Simulation summary

Task: estimate the r²SCAN result for Cu2PtGa (Pmmn).
Answer: CIELAB lightness L* 82, CIELAB red-green coordinate a* -1, b* 7 and C* 7